Simulation summary

DFT-PBEsol run on Fe at the Σ5 symmetric tilt grain boundary with [001] tilt axis and (310) GB plane in bcc Mo, one impurity atom per 0.78 nm² (remark: only its sign in r2SCAN was checked against measurements) finished: Rice-Wang embrittlement energy per solute atom, signed negative for embrittlers and positive for cohesion enhancers, solute at its lowest-energy site on either fracture surface = -0.42 eV
DFT-PBEsol run on Cl at the Σ7 (21-30)[0001] symmetric tilt grain boundary in hcp Ru, one solute atom per 0.61 nm² (remark: only its sign in r2SCAN was checked against measurements; the host has moments that may be an artifact) finished: Rice-Wang embrittlement energy per solute atom, signed negative for embrittlers and positive for cohesion enhancers, solute at its lowest-energy site on either fracture surface = -4.29 eV
DFT-r2SCAN run on Ag at the fcc Cu Σ17(410)[001] symmetric tilt grain boundary, one impurity atom per 0.79 nm² (remark: only its sign was checked against measurements) finished: Rice-Wang strengthening energy per solute atom (positive = strengthening, negative = embrittling), solute left at its as-cleaved site = 0.15 eV, Δ(2γ_int), solute left at its as-cleaved site = 0.03 J/m2